Calculated properties

| Compound | Case | Theory | Remark | Result |
|---|---|---|---|---|
| single gas-phase pair of neutral Ne and P atoms | lowest state found, φ defined by V(r) = (Z_1Z_2e²/4πε_0r)φ(r) | scalar-relativistic r2SCAN | not checked against measurements | ratio of the interatomic potential to the unscreened nuclear Coulomb repulsion at 0.35 Å 0.162; ratio of the interatomic potential to the unscreened nuclear Coulomb repulsion at 0.4 Å 0.133; ratio of the interatomic potential to the unscreened nuclear Coulomb repulsion at 0.45 Å 0.113; ratio of the interatomic potential to the unscreened nuclear Coulomb repulsion at 0.5 Å 0.0974; ratio of the interatomic potential to the unscreened nuclear Coulomb repulsion at 0.6 Å 0.0725; ratio of the interatomic potential to the unscreened nuclear Coulomb repulsion at 0.7 Å 0.0486 |
| an isolated pair of neutral F and Mn atoms | lowest electronic state found, the interaction energy over the bare nuclei's repulsion | scalar-relativistic r2SCAN | not checked against measurements | ratio of the interatomic potential to the unscreened nuclear Coulomb repulsion at 0.4 Å 0.115; ratio of the interatomic potential to the unscreened nuclear Coulomb repulsion at 0.45 Å 0.0907; ratio of the interatomic potential to the unscreened nuclear Coulomb repulsion at 0.5 Å 0.0711; ratio of the interatomic potential to the unscreened nuclear Coulomb repulsion at 0.6 Å 0.0444; ratio of the interatomic potential to the unscreened nuclear Coulomb repulsion at 0.7 Å 0.0289; ratio of the interatomic potential to the unscreened nuclear Coulomb repulsion at 0.8 Å 0.0196 |
| an isolated pair of neutral Co and Sn atoms | lowest electronic state found, the interaction energy over the bare nuclei's repulsion | scalar-relativistic r2SCAN | not checked against measurements; r2SCAN's free Co atom has a configuration that isn't the lowest in CCSD(T) | ratio of the interatomic potential to the unscreened nuclear Coulomb repulsion at 1 Å 0.00798; ratio of the interatomic potential to the unscreened nuclear Coulomb repulsion at 1.1 Å 0.00558; ratio of the interatomic potential to the unscreened nuclear Coulomb repulsion at 1.2 Å 0.00386; ratio of the interatomic potential to the unscreened nuclear Coulomb repulsion at 1.3 Å 0.00264; ratio of the interatomic potential to the unscreened nuclear Coulomb repulsion at 1.4 Å 0.00178; ratio of the interatomic potential to the unscreened nuclear Coulomb repulsion at 1.5 Å 0.00118 |
| single gas-phase pair of neutral Cl and Ru atoms | lowest state found, φ defined by V(r) = (Z_1Z_2e²/4πε_0r)φ(r) | scalar-relativistic r2SCAN | not checked against measurements | ratio of the interatomic potential to the unscreened nuclear Coulomb repulsion at 1.2 Å 0.00447; ratio of the interatomic potential to the unscreened nuclear Coulomb repulsion at 1.3 Å 0.00298; ratio of the interatomic potential to the unscreened nuclear Coulomb repulsion at 1.4 Å 0.00191; ratio of the interatomic potential to the unscreened nuclear Coulomb repulsion at 1.5 Å 0.00108; ratio of the interatomic potential to the unscreened nuclear Coulomb repulsion at 1.6 Å 0.000480; ratio of the interatomic potential to the unscreened nuclear Coulomb repulsion at 1.8 Å -0.000260 |
| single gas-phase pair of neutral F and Hf atoms | lowest state found, φ defined by V(r) = (Z_1Z_2e²/4πε_0r)φ(r) | scalar-relativistic r2SCAN | not checked against measurements | ratio of the interatomic potential to the unscreened nuclear Coulomb repulsion at 0.2 Å 0.218; ratio of the interatomic potential to the unscreened nuclear Coulomb repulsion at 0.25 Å 0.166; ratio of the interatomic potential to the unscreened nuclear Coulomb repulsion at 0.3 Å 0.129; ratio of the interatomic potential to the unscreened nuclear Coulomb repulsion at 0.35 Å 0.100; ratio of the interatomic potential to the unscreened nuclear Coulomb repulsion at 0.4 Å 0.0785; ratio of the interatomic potential to the unscreened nuclear Coulomb repulsion at 0.45 Å 0.0625 |
| single gas-phase pair of neutral Mn and Bi atoms | lowest state found, φ defined by V(r) = (Z_1Z_2e²/4πε_0r)φ(r) | scalar-relativistic r2SCAN | not checked against measurements; lacks spin-orbit coupling, which matters here | ratio of the interatomic potential to the unscreened nuclear Coulomb repulsion at 1 Å 0.00666; ratio of the interatomic potential to the unscreened nuclear Coulomb repulsion at 1.1 Å 0.00484; ratio of the interatomic potential to the unscreened nuclear Coulomb repulsion at 1.2 Å 0.00349; ratio of the interatomic potential to the unscreened nuclear Coulomb repulsion at 1.3 Å 0.00251; ratio of the interatomic potential to the unscreened nuclear Coulomb repulsion at 1.4 Å 0.00179; ratio of the interatomic potential to the unscreened nuclear Coulomb repulsion at 1.5 Å 0.00125 |
| single gas-phase pair of neutral Ca and Cr atoms | lowest state found, φ defined by V(r) = (Z_1Z_2e²/4πε_0r)φ(r) | scalar-relativistic r2SCAN | not checked against measurements | ratio of the interatomic potential to the unscreened nuclear Coulomb repulsion at 0.2 Å 0.265; ratio of the interatomic potential to the unscreened nuclear Coulomb repulsion at 0.25 Å 0.207; ratio of the interatomic potential to the unscreened nuclear Coulomb repulsion at 0.3 Å 0.162; ratio of the interatomic potential to the unscreened nuclear Coulomb repulsion at 0.35 Å 0.127; ratio of the interatomic potential to the unscreened nuclear Coulomb repulsion at 0.4 Å 0.101; ratio of the interatomic potential to the unscreened nuclear Coulomb repulsion at 0.45 Å 0.0820 |
| single gas-phase pair of neutral Cs and Pt atoms | lowest state found, φ defined by V(r) = (Z_1Z_2e²/4πε_0r)φ(r) | scalar-relativistic r2SCAN | not checked against measurements | ratio of the interatomic potential to the unscreened nuclear Coulomb repulsion at 0.9 Å 0.00799; ratio of the interatomic potential to the unscreened nuclear Coulomb repulsion at 1 Å 0.00557; ratio of the interatomic potential to the unscreened nuclear Coulomb repulsion at 1.1 Å 0.00385 |
| single gas-phase pair of neutral Fe and Se atoms | lowest state found, φ defined by V(r) = (Z_1Z_2e²/4πε_0r)φ(r) | scalar-relativistic r2SCAN | not checked against measurements | ratio of the interatomic potential to the unscreened nuclear Coulomb repulsion at 1.2 Å 0.00362; ratio of the interatomic potential to the unscreened nuclear Coulomb repulsion at 1.3 Å 0.00236; ratio of the interatomic potential to the unscreened nuclear Coulomb repulsion at 1.4 Å 0.00145; ratio of the interatomic potential to the unscreened nuclear Coulomb repulsion at 1.5 Å 0.000787; ratio of the interatomic potential to the unscreened nuclear Coulomb repulsion at 1.6 Å 0.000307; ratio of the interatomic potential to the unscreened nuclear Coulomb repulsion at 1.8 Å -0.000268 |
| an isolated pair of neutral Tc and Ta atoms | lowest electronic state found, the interaction energy over the bare nuclei's repulsion | scalar-relativistic r2SCAN | not checked against measurements | ratio of the interatomic potential to the unscreened nuclear Coulomb repulsion at 0.8 Å 0.0108; ratio of the interatomic potential to the unscreened nuclear Coulomb repulsion at 0.9 Å 0.00711; ratio of the interatomic potential to the unscreened nuclear Coulomb repulsion at 1 Å 0.00464 |
| single gas-phase pair of neutral Ne and Nb atoms | lowest state found, φ defined by V(r) = (Z_1Z_2e²/4πε_0r)φ(r) | scalar-relativistic r2SCAN | not checked against measurements | ratio of the interatomic potential to the unscreened nuclear Coulomb repulsion at 1.8 Å 0.000608; ratio of the interatomic potential to the unscreened nuclear Coulomb repulsion at 2 Å 0.000242; ratio of the interatomic potential to the unscreened nuclear Coulomb repulsion at 2.2 Å 9.18e-05; ratio of the interatomic potential to the unscreened nuclear Coulomb repulsion at 2.4 Å 3.46e-05; ratio of the interatomic potential to the unscreened nuclear Coulomb repulsion at 2.6 Å 1.3e-05 |
| single gas-phase pair of neutral Rh and Re atoms | lowest state found, φ defined by V(r) = (Z_1Z_2e²/4πε_0r)φ(r) | scalar-relativistic r2SCAN | not checked against measurements; lacks spin-orbit coupling, which matters here | ratio of the interatomic potential to the unscreened nuclear Coulomb repulsion at 1.8 Å 2.39e-06; ratio of the interatomic potential to the unscreened nuclear Coulomb repulsion at 2 Å -9.88e-05; ratio of the interatomic potential to the unscreened nuclear Coulomb repulsion at 2.2 Å -0.000131 |
| single gas-phase pair of neutral Cr and Tl atoms | lowest state found, φ defined by V(r) = (Z_1Z_2e²/4πε_0r)φ(r) | scalar-relativistic r2SCAN | not checked against measurements; lacks spin-orbit coupling, which matters here | ratio of the interatomic potential to the unscreened nuclear Coulomb repulsion at 1 Å 0.00648; ratio of the interatomic potential to the unscreened nuclear Coulomb repulsion at 1.1 Å 0.00473; ratio of the interatomic potential to the unscreened nuclear Coulomb repulsion at 1.2 Å 0.00349; ratio of the interatomic potential to the unscreened nuclear Coulomb repulsion at 1.3 Å 0.00253; ratio of the interatomic potential to the unscreened nuclear Coulomb repulsion at 1.4 Å 0.00184; ratio of the interatomic potential to the unscreened nuclear Coulomb repulsion at 1.5 Å 0.00132 |
| single gas-phase pair of neutral Mg and Pb atoms | lowest state found, φ defined by V(r) = (Z_1Z_2e²/4πε_0r)φ(r) | scalar-relativistic r2SCAN | not checked against measurements; lacks spin-orbit coupling, which matters here | ratio of the interatomic potential to the unscreened nuclear Coulomb repulsion at 1 Å 0.00917; ratio of the interatomic potential to the unscreened nuclear Coulomb repulsion at 1.1 Å 0.00654; ratio of the interatomic potential to the unscreened nuclear Coulomb repulsion at 1.2 Å 0.00472; ratio of the interatomic potential to the unscreened nuclear Coulomb repulsion at 1.3 Å 0.00345; ratio of the interatomic potential to the unscreened nuclear Coulomb repulsion at 1.4 Å 0.00254; ratio of the interatomic potential to the unscreened nuclear Coulomb repulsion at 1.5 Å 0.00187 |
| single gas-phase pair of neutral Y and Zr atoms | lowest state found, φ defined by V(r) = (Z_1Z_2e²/4πε_0r)φ(r) | scalar-relativistic r2SCAN | not checked against measurements; r2SCAN's free Zr atom has a configuration that isn't the lowest in CCSD(T) | ratio of the interatomic potential to the unscreened nuclear Coulomb repulsion at 1.1 Å 0.00640; ratio of the interatomic potential to the unscreened nuclear Coulomb repulsion at 1.2 Å 0.00452; ratio of the interatomic potential to the unscreened nuclear Coulomb repulsion at 1.3 Å 0.00318; ratio of the interatomic potential to the unscreened nuclear Coulomb repulsion at 1.4 Å 0.00221; ratio of the interatomic potential to the unscreened nuclear Coulomb repulsion at 1.5 Å 0.00150; ratio of the interatomic potential to the unscreened nuclear Coulomb repulsion at 1.6 Å 0.000984 |
| single gas-phase pair of neutral Y and Tc atoms | lowest state found, φ defined by V(r) = (Z_1Z_2e²/4πε_0r)φ(r) | scalar-relativistic r2SCAN | not checked against measurements | ratio of the interatomic potential to the unscreened nuclear Coulomb repulsion at 0.7 Å 0.0238; ratio of the interatomic potential to the unscreened nuclear Coulomb repulsion at 0.8 Å 0.0167; ratio of the interatomic potential to the unscreened nuclear Coulomb repulsion at 0.9 Å 0.0114 |
| single gas-phase pair of neutral Be and Mn atoms | lowest state found, φ defined by V(r) = (Z_1Z_2e²/4πε_0r)φ(r) | scalar-relativistic r2SCAN | not checked against measurements | ratio of the interatomic potential to the unscreened nuclear Coulomb repulsion at 0.1 Å 0.509; ratio of the interatomic potential to the unscreened nuclear Coulomb repulsion at 0.125 Å 0.447; ratio of the interatomic potential to the unscreened nuclear Coulomb repulsion at 0.15 Å 0.395; ratio of the interatomic potential to the unscreened nuclear Coulomb repulsion at 0.2 Å 0.309; ratio of the interatomic potential to the unscreened nuclear Coulomb repulsion at 0.25 Å 0.240; ratio of the interatomic potential to the unscreened nuclear Coulomb repulsion at 0.3 Å 0.188 |
| single gas-phase pair of neutral Kr and Re atoms | lowest state found, φ defined by V(r) = (Z_1Z_2e²/4πε_0r)φ(r) | scalar-relativistic r2SCAN | not checked against measurements | ratio of the interatomic potential to the unscreened nuclear Coulomb repulsion at 0.8 Å 0.0117; ratio of the interatomic potential to the unscreened nuclear Coulomb repulsion at 0.9 Å 0.00818; ratio of the interatomic potential to the unscreened nuclear Coulomb repulsion at 1 Å 0.00576 |
| single gas-phase pair of neutral Si and Ti atoms | lowest state found, φ defined by V(r) = (Z_1Z_2e²/4πε_0r)φ(r) | scalar-relativistic r2SCAN | not checked against measurements | ratio of the interatomic potential to the unscreened nuclear Coulomb repulsion at 0.45 Å 0.0936; ratio of the interatomic potential to the unscreened nuclear Coulomb repulsion at 0.5 Å 0.0772; ratio of the interatomic potential to the unscreened nuclear Coulomb repulsion at 0.6 Å 0.0553; ratio of the interatomic potential to the unscreened nuclear Coulomb repulsion at 0.7 Å 0.0419 |
| single gas-phase pair of neutral Zn and Tl atoms | lowest state found, φ defined by V(r) = (Z_1Z_2e²/4πε_0r)φ(r) | scalar-relativistic r2SCAN | not checked against measurements; lacks spin-orbit coupling, which matters here | ratio of the interatomic potential to the unscreened nuclear Coulomb repulsion at 1.1 Å 0.00407; ratio of the interatomic potential to the unscreened nuclear Coulomb repulsion at 1.2 Å 0.00283; ratio of the interatomic potential to the unscreened nuclear Coulomb repulsion at 1.3 Å 0.00197; ratio of the interatomic potential to the unscreened nuclear Coulomb repulsion at 1.4 Å 0.00137; ratio of the interatomic potential to the unscreened nuclear Coulomb repulsion at 1.5 Å 0.000958; ratio of the interatomic potential to the unscreened nuclear Coulomb repulsion at 1.6 Å 0.000662 |
| single gas-phase pair of neutral Rb and Cs atoms | lowest state found, φ defined by V(r) = (Z_1Z_2e²/4πε_0r)φ(r) | scalar-relativistic r2SCAN | not checked against measurements | ratio of the interatomic potential to the unscreened nuclear Coulomb repulsion at 2.4 Å 0.000293; ratio of the interatomic potential to the unscreened nuclear Coulomb repulsion at 2.6 Å 0.000182; ratio of the interatomic potential to the unscreened nuclear Coulomb repulsion at 2.8 Å 0.000114; ratio of the interatomic potential to the unscreened nuclear Coulomb repulsion at 3 Å 7.06e-05; ratio of the interatomic potential to the unscreened nuclear Coulomb repulsion at 3.25 Å 3.4e-05; ratio of the interatomic potential to the unscreened nuclear Coulomb repulsion at 3.5 Å 7.25e-06 |
| single gas-phase pair of neutral Li and Pt atoms | lowest state found, φ defined by V(r) = (Z_1Z_2e²/4πε_0r)φ(r) | scalar-relativistic r2SCAN | not checked against measurements; lacks spin-orbit coupling, which matters here | ratio of the interatomic potential to the unscreened nuclear Coulomb repulsion at 1.3 Å 0.00206; ratio of the interatomic potential to the unscreened nuclear Coulomb repulsion at 1.4 Å 0.00115; ratio of the interatomic potential to the unscreened nuclear Coulomb repulsion at 1.5 Å 0.000487; ratio of the interatomic potential to the unscreened nuclear Coulomb repulsion at 1.6 Å -3.86e-05; ratio of the interatomic potential to the unscreened nuclear Coulomb repulsion at 1.8 Å -0.00104 |
| an isolated pair of neutral Cu and Ag atoms | lowest electronic state found, the interaction energy over the bare nuclei's repulsion | scalar-relativistic r2SCAN | not checked against measurements | ratio of the interatomic potential to the unscreened nuclear Coulomb repulsion at 1.3 Å 0.00239; ratio of the interatomic potential to the unscreened nuclear Coulomb repulsion at 1.4 Å 0.00158; ratio of the interatomic potential to the unscreened nuclear Coulomb repulsion at 1.5 Å 0.00100; ratio of the interatomic potential to the unscreened nuclear Coulomb repulsion at 1.6 Å 0.000601; ratio of the interatomic potential to the unscreened nuclear Coulomb repulsion at 1.8 Å 0.000120; ratio of the interatomic potential to the unscreened nuclear Coulomb repulsion at 2 Å -0.000108 |
| single gas-phase pair of neutral Si and Fe atoms | lowest state found, φ defined by V(r) = (Z_1Z_2e²/4πε_0r)φ(r) | scalar-relativistic r2SCAN | not checked against measurements | ratio of the interatomic potential to the unscreened nuclear Coulomb repulsion at 0.5 Å 0.0703; ratio of the interatomic potential to the unscreened nuclear Coulomb repulsion at 0.6 Å 0.0489; ratio of the interatomic potential to the unscreened nuclear Coulomb repulsion at 0.7 Å 0.0348; ratio of the interatomic potential to the unscreened nuclear Coulomb repulsion at 0.8 Å 0.0237; ratio of the interatomic potential to the unscreened nuclear Coulomb repulsion at 0.9 Å 0.0158; ratio of the interatomic potential to the unscreened nuclear Coulomb repulsion at 1 Å 0.0105 |
| an isolated pair of neutral Mn and Pd atoms | lowest electronic state found, the interaction energy over the bare nuclei's repulsion | scalar-relativistic r2SCAN | not checked against measurements | ratio of the interatomic potential to the unscreened nuclear Coulomb repulsion at 0.25 Å 0.176; ratio of the interatomic potential to the unscreened nuclear Coulomb repulsion at 0.3 Å 0.136; ratio of the interatomic potential to the unscreened nuclear Coulomb repulsion at 0.35 Å 0.106; ratio of the interatomic potential to the unscreened nuclear Coulomb repulsion at 0.4 Å 0.0846; ratio of the interatomic potential to the unscreened nuclear Coulomb repulsion at 0.45 Å 0.0682; ratio of the interatomic potential to the unscreened nuclear Coulomb repulsion at 0.5 Å 0.0557 |
| an isolated pair of neutral Pd and Pt atoms | lowest electronic state found, the interaction energy over the bare nuclei's repulsion | scalar-relativistic r2SCAN | not checked against measurements | ratio of the interatomic potential to the unscreened nuclear Coulomb repulsion at 0.9 Å 0.00751; ratio of the interatomic potential to the unscreened nuclear Coulomb repulsion at 1 Å 0.00510 |
| single gas-phase pair of neutral Cu and As atoms | lowest state found, φ defined by V(r) = (Z_1Z_2e²/4πε_0r)φ(r) | scalar-relativistic r2SCAN | not checked against measurements | ratio of the interatomic potential to the unscreened nuclear Coulomb repulsion at 2 Å -0.000310 |
| single gas-phase pair of neutral Br and Hg atoms | lowest state found, φ defined by V(r) = (Z_1Z_2e²/4πε_0r)φ(r) | scalar-relativistic r2SCAN | not checked against measurements | ratio of the interatomic potential to the unscreened nuclear Coulomb repulsion at 2.4 Å -5.8e-05 |
| single gas-phase pair of neutral Cr and Mn atoms | lowest state found, φ defined by V(r) = (Z_1Z_2e²/4πε_0r)φ(r) | scalar-relativistic r2SCAN | not checked against measurements | ratio of the interatomic potential to the unscreened nuclear Coulomb repulsion at 0.2 Å 0.257; ratio of the interatomic potential to the unscreened nuclear Coulomb repulsion at 0.25 Å 0.195; ratio of the interatomic potential to the unscreened nuclear Coulomb repulsion at 0.3 Å 0.150; ratio of the interatomic potential to the unscreened nuclear Coulomb repulsion at 0.35 Å 0.118; ratio of the interatomic potential to the unscreened nuclear Coulomb repulsion at 0.4 Å 0.0948; ratio of the interatomic potential to the unscreened nuclear Coulomb repulsion at 0.45 Å 0.0777 |
| free pair of neutral chromium atoms | lowest state found, φ defined by V(r) = (Z_1Z_2e²/4πε_0r)φ(r) | scalar-relativistic r2SCAN | not checked against measurements | ratio of the interatomic potential to the unscreened nuclear Coulomb repulsion at 0.2 Å 0.258; ratio of the interatomic potential to the unscreened nuclear Coulomb repulsion at 0.25 Å 0.198; ratio of the interatomic potential to the unscreened nuclear Coulomb repulsion at 0.3 Å 0.152; ratio of the interatomic potential to the unscreened nuclear Coulomb repulsion at 0.35 Å 0.119; ratio of the interatomic potential to the unscreened nuclear Coulomb repulsion at 0.4 Å 0.0953; ratio of the interatomic potential to the unscreened nuclear Coulomb repulsion at 0.45 Å 0.0782 |
| single gas-phase pair of neutral Kr and Sn atoms | lowest state found, φ defined by V(r) = (Z_1Z_2e²/4πε_0r)φ(r) | scalar-relativistic r2SCAN | not checked against measurements | ratio of the interatomic potential to the unscreened nuclear Coulomb repulsion at 0.7 Å 0.0246; ratio of the interatomic potential to the unscreened nuclear Coulomb repulsion at 0.8 Å 0.0171; ratio of the interatomic potential to the unscreened nuclear Coulomb repulsion at 0.9 Å 0.0119; ratio of the interatomic potential to the unscreened nuclear Coulomb repulsion at 1 Å 0.00844; ratio of the interatomic potential to the unscreened nuclear Coulomb repulsion at 1.1 Å 0.00614; ratio of the interatomic potential to the unscreened nuclear Coulomb repulsion at 1.2 Å 0.00454 |
| single gas-phase pair of neutral Fe and Kr atoms | lowest state found, φ defined by V(r) = (Z_1Z_2e²/4πε_0r)φ(r) | scalar-relativistic r2SCAN | not checked against measurements | ratio of the interatomic potential to the unscreened nuclear Coulomb repulsion at 1.2 Å 0.00418; ratio of the interatomic potential to the unscreened nuclear Coulomb repulsion at 1.3 Å 0.00297; ratio of the interatomic potential to the unscreened nuclear Coulomb repulsion at 1.4 Å 0.00212; ratio of the interatomic potential to the unscreened nuclear Coulomb repulsion at 1.5 Å 0.00151; ratio of the interatomic potential to the unscreened nuclear Coulomb repulsion at 1.6 Å 0.00108; ratio of the interatomic potential to the unscreened nuclear Coulomb repulsion at 1.8 Å 0.000551 |